Simulation summary

P42/nmc HfO2(100) on Pbcn Rh2S3(010) by r2SCAN+rVV10 with HSE06 band edges -> valence offset (film less substrate) -0.89 eV, conduction offset (film less substrate) 4.27 eV
Fd-3m Si(110) on Fd-3m Ge(110), fit 3 by r2SCAN+rVV10 with dielectric-dependent hybrid r2SCAN band edges -> valence offset (film less substrate) -0.88 eV [experimental value: the interface of Si with Ge: valence band offset 0.81 eV (Ge's edge is the higher, strained Ge on (001) Si)]
Li3Sb (110)/In4Te3 (010) heterointerface by r2SCAN+rVV10 with HSE06 band edges -> valence offset (film less substrate) 0.52 eV, conduction offset (film less substrate) 1.08 eV
BaMgF4 (010)/MgSiAs2 (101) heterointerface by r2SCAN+rVV10 with HSE06 band edges -> valence offset (film less substrate) -5.25 eV, conduction offset (film less substrate) 2.46 eV
ScNiBi (110)/Ga2AsP (112) [zincblende (110)] heterointerface by r2SCAN+rVV10 with HSE06 band edges -> valence offset (film less substrate) 0.80 eV, conduction offset (film less substrate) -0.75 eV
CdSnAs2 (110)/InGaAs2 (100) [zincblende (110)] heterointerface by r2SCAN+rVV10 with dielectric-dependent hybrid r2SCAN band edges (remark: not checked against measurements) -> valence offset (film less substrate) 0.01 eV, conduction offset (film less substrate) -0.40 eV
ZnSe (110)/AlP (110) heterointerface by r2SCAN+rVV10 with HSE06 band edges -> valence offset (film less substrate) 0.03 eV, conduction offset (film less substrate) 0.11 eV
AgInS2 (101)/CdSnP2 (101) heterointerface, coincidence cell 2 by r2SCAN+rVV10 with dielectric-dependent hybrid r2SCAN band edges (remark: this method missed its lab check) -> valence offset (film less substrate) -0.65 eV, conduction offset (film less substrate) -0.18 eV
SrTiO3 (100)/MnSe (100) heterointerface by r2SCAN+rVV10 with HSE06 band edges -> valence offset (film less substrate) -2.92 eV, conduction offset (film less substrate) -1.78 eV
Ca3SnO (100)/SiC (100) (F-43m) heterointerface by r2SCAN+rVV10 with HSE06 band edges -> valence offset (film less substrate) 1.59 eV, conduction offset (film less substrate) -0.39 eV
Cu2SiS3 (010)/Na3OCl (110) heterointerface by r2SCAN+rVV10 with HSE06 band edges -> valence offset (film less substrate) -0.73 eV, conduction offset (film less substrate) -1.88 eV
AlGaAs2 (112) [zincblende (110)]/GdTaO4 (001) heterointerface by r2SCAN+rVV10 with HSE06 band edges (remark: 4f levels left out) -> valence offset (film less substrate) 3.86 eV, conduction offset (film less substrate) 0.00 eV
ZnGeAs2 (100)/CdSnP2 (100) heterointerface, coincidence cell 2 by r2SCAN+rVV10 with dielectric-dependent hybrid r2SCAN band edges (remark: not checked against measurements) -> valence offset (film less substrate) 0.44 eV, conduction offset (film less substrate) 0.13 eV
AlSb (110)/BaPdS2 (110) heterointerface by r2SCAN+rVV10 with HSE06 band edges -> valence offset (film less substrate) 1.08 eV, conduction offset (film less substrate) 1.43 eV
AlP (110)/AgGaS2 (110) heterointerface, coincidence cell 2 by r2SCAN+rVV10 with HSE06 band edges (remark: this method missed its lab check) -> valence offset (film less substrate) 0.12 eV, conduction offset (film less substrate) 0.12 eV
SrZn2P2 (0001)/Li2O (111) heterointerface by r2SCAN+rVV10 with HSE06 band edges -> valence offset (film less substrate) 2.55 eV, conduction offset (film less substrate) -2.67 eV
SnO2 (100)/Cu2MgSiS4 (110) heterointerface by r2SCAN+rVV10 with HSE06 band edges -> valence offset (film less substrate) -2.91 eV, conduction offset (film less substrate) -3.16 eV
BaB2O4 (11-20)/LaSeF (0001) heterointerface by r2SCAN+rVV10 with HSE06 band edges -> valence offset (film less substrate) -2.69 eV, conduction offset (film less substrate) 1.58 eV
RuSi (100)/SiO2 (001) (I-42d) heterointerface by r2SCAN+rVV10 with HSE06 band edges -> valence offset (film less substrate) 4.72 eV, conduction offset (film less substrate) -2.41 eV
LiNbO2 (0001)/Ga4GeO8 (20-1) heterointerface by r2SCAN+rVV10 with HSE06 band edges -> valence offset (film less substrate) 4.37 eV, conduction offset (film less substrate) 2.48 eV
PbTi3O7 (100)/PrN (100) heterointerface by r2SCAN+rVV10 with HSE06 band edges (remark: 4f levels left out) -> valence offset (film less substrate) -2.08 eV, conduction offset (film less substrate) 0.78 eV
PbS (100)/SiB3 (010) heterointerface by r2SCAN+rVV10 with HSE06 band edges -> valence offset (film less substrate) 0.74 eV
RuSi (110)/BP (110) heterointerface by r2SCAN+rVV10 with HSE06 band edges -> valence offset (film less substrate) 0.84 eV, conduction offset (film less substrate) -0.41 eV
ZnSnP2 (100)/AlAs (100) heterointerface, coincidence cell 2 by r2SCAN+rVV10 with HSE06 band edges (remark: not checked against measurements) -> valence offset (film less substrate) 0.23 eV, conduction offset (film less substrate) -0.04 eV
ZnSnAs2 (110)/AlInAs2 (100) [zincblende (110)] heterointerface by r2SCAN+rVV10 with dielectric-dependent hybrid r2SCAN band edges (remark: not checked against measurements) -> valence offset (film less substrate) 0.37 eV, conduction offset (film less substrate) -0.59 eV
KSnAs (10-10)/Ca4As2O (101) heterointerface by r2SCAN+rVV10 with HSE06 band edges -> valence offset (film less substrate) 0.72 eV, conduction offset (film less substrate) -0.27 eV
cubic HfO2 (110)/ferroelectric orthorhombic ZrO2 (110) heterointerface by r2SCAN+rVV10 with HSE06 band edges -> valence offset (film less substrate) 0.51 eV, conduction offset (film less substrate) 0.45 eV
C2/m In2Si2O7(010) on P63mc CdSe(10-10) by r2SCAN+rVV10 with HSE06 band edges -> valence offset (film less substrate) -2.19 eV, conduction offset (film less substrate) 1.14 eV
BeTe (110)/Si (110) heterointerface by HSE -> valence offset (film less substrate) -0.29 eV
cubic CdSe (110)/CdZnTe2 (100) [zincblende (110)] heterointerface, coincidence cell 2 by r2SCAN+rVV10 with HSE06 band edges (remark: not checked against measurements) -> valence offset (film less substrate) -0.85 eV, conduction offset (film less substrate) -0.99 eV
ZnGeAs2 (110)/ZnSnP2 (110) heterointerface by r2SCAN+rVV10 with dielectric-dependent hybrid r2SCAN band edges (remark: not checked against measurements) -> valence offset (film less substrate) 0.43 eV, conduction offset (film less substrate) -0.38 eV
SiGe (110)/MgSiN2 (100) heterointerface by r2SCAN+rVV10 with HSE06 band edges -> valence offset (film less substrate) 2.75 eV, conduction offset (film less substrate) -1.83 eV